Calculated properties

Calculations on the (100) surface of AlTa3N4 in Pm-3m (ending in AlTaN2 over Ta2N2 and, on the other side, ending in Ta2N2 over AlTaN2) with r2SCAN yield a mean direction-averaged surface stress (tensile positive) of 10.4 N/m.
Calculations on a N4 Si1 Ta3(210) slab in Pm-3m (top layer TaSiN₂, then Ta₂N₂ and, on the other side, top layer Ta₂N₂, then TaSiN₂) with r2SCAN yield a mean direction-averaged surface stress (tensile positive) of 5.9 N/m.
With r2SCAN+rVV10, we obtain for a Mg1 O8 Ru2(001) slab in P1 (top layer O, then O and Ru) a mean direction-averaged surface stress (tensile positive) of 0.0 N/m.
With r2SCAN, we obtain for the (001) surface of Sr5BiNi2O10 in I4/mmm (ending in O over O and 2 Sr and, on the other side, ending in SrBiO2 over O) a mean direction-averaged surface stress (tensile positive) of 2.3 N/m.
With r2SCAN, we obtain for a Fe3 N2(001) slab in Pbcm (top layer Fe, then N and, on the other side, top layer FeN, then Fe) a mean direction-averaged surface stress (tensile positive) of -0.9 N/m.
Calculations on a N4 Si1 Ti3(111) slab in Pm-3m (top layer 4 N, then Ti₃Si and, on the other side, top layer Ti₃Si, then 4 N) with r2SCAN yield a mean direction-averaged surface stress (tensile positive) of 0.3 N/m.
Calculations on an O5 Sc5 Si1(20-1) slab in C2/m (top layer Sc₂O₃, then Sc and, on the other side, top layer Sc, then O) with r2SCAN yield a mean direction-averaged surface stress (tensile positive) of 2.9 N/m.
With r2SCAN+rVV10, we obtain for a Bi5 Nb3 O15(100) slab in Pnc2 (top layer a half-occupied layer of Bi, then O and, on the other side, top layer a half-occupied layer of Bi, then 2 O) a mean direction-averaged surface stress (tensile positive) of 1.2 N/m.
With r2SCAN, we obtain for the (001) surface of La3Ni4P4O2 in I4/mmm (ending in half a plane of P over 2 Ni and, on the other side, ending in half a plane of P over La) a mean direction-averaged surface stress (tensile positive) of 0.3 N/m.
With r2SCAN, we obtain for an Ag3 F8 Se1(001) slab in C222 (top layer AgF₂, then Ag and, on the other side, top layer Ag, then 2 F) a mean direction-averaged surface stress (tensile positive) of -0.4 N/m.
With r2SCAN+rVV10, we obtain for a Li1 O8(010) slab in P2/m (top layer 2 O, then 2 O and LiO₂ and, on the other side, top layer 2 O, then LiO₂) a mean direction-averaged surface stress (tensile positive) of 0.0 N/m.